Calculated properties

crystal; case; method; remark; thermochemical threshold Eth(0 K) [eV]
the gas-phase dissociative electron attachment e⁻ + Pt(OH)(dmap) → Pt(OH)⁻ + dmap; dmap: 1-dimethylamino-2-propoxo; r2SCAN-D4//ωB97X-D3(BJ); not checked against measurements; 2.21
gas-phase dissociative ionization e⁻ + Nb(iPr)Cl4 → Nb(iPr)Cl3 + Cl⁺ + 2 e⁻; -; PBE0-D3(BJ)//ωB97X-D3(BJ); not checked against measurements; 16.11
gas-phase ion-pair formation e⁻ + SnCl2(OiPr) → SnCl(OiPr)⁺ + Cl⁻ + e⁻; -; CCSD(T)//ωB97X-D3(BJ); not checked against measurements; 7.48
gas-phase ion-pair formation e⁻ + SeCl(SMe) → SeCl⁻ + SMe⁺ (rearranged) + e⁻; -; r2SCAN-D4//ωB97X-D3(BJ); not checked against measurements; 8.11
gas-phase dissociative ionization e⁻ + Pd(OH)(hfac) → Pd(hfac) + OH⁺ + 2 e⁻; hfac: hexafluoroacetylacetonato; PBE0-D3(BJ)//ωB97X-D3(BJ); not checked against measurements; 15.25
the gas-phase dissociative electron attachment e⁻ + Al(allyl)3 → Al(allyl)2⁻ + allyl; -; CCSD(T)//ωB97X-D3(BJ); not checked against measurements; 1.43
the gas-phase dissociative ionization e⁻ + SbH2(OtBu) → SbH2 + OtBu⁺ (rearranged) + 2 e⁻; -; r2SCAN-D4//ωB97X-D3(BJ); not checked against measurements; 8.45
gas-phase dissociative ionization e⁻ + Hf(NH2)3(NMe2) → Hf(NH2)3 + NMe2⁺ (rearranged) + 2 e⁻; -; ωB97M-V//ωB97X-D3(BJ); not checked against measurements; 9.83